{"compound": "2H-WSe2", "system": "pair made of a tungsten monovacancy and a hydrogen interstitial, 2H polytype, at the measured lattice, charge +1, atom: Se with 2 W at 2.46 to 2.55 Å, 2.6 Å from the defect", "method": "r²SCAN", "remark": "the ground state's spin is unsure", "QTAIM atomic charge of Se in the ground state [e]": -0.48, "Δq_Bader(Se) relative to the pristine bulk [e]": 0.06}
{"compound": "2H-MoS2", "space_group": "P63/mmc, #194", "system": "pair made of selenium on the sulfur site and titanium on the molybdenum site, 2H polytype, at the measured lattice, charge -2, atom: Se with 1 Ti at 2.52 Å, 2 Mo at 2.52 Å and 7 S at 3.18 to 3.22 Å, part of the defect", "method": "r²SCAN", "QTAIM atomic charge of Se in the ground state [e]": -0.55}
{"compound": "zinc-blende ZnSe", "space_group": "F-43m", "system": "Al on Zn's site next to a vacancy of Zn, charge -1", "method": "r²SCAN", "Bader effective charge of an individual Se atom at a distance of 1.3 Å from the defect center [e]": -1.04, "average partial charge from Bader analysis of 2 selenium atoms 3.0 Å away from the defect center [e]": -0.73, "average partial charge from Bader analysis of 2 selenium atoms 3.1 Å away from the defect center [e]": -1.05, "average partial charge from Bader analysis of 2 zinc atoms 3.4 Å away from the defect center [e]": 0.80, "average partial charge from Bader analysis of 2 zinc atoms 3.5 Å away from the defect center [e]": 0.79, "Bader effective charge of an individual Se atom at a distance of 4.1 Å from the defect center [e]": -0.74}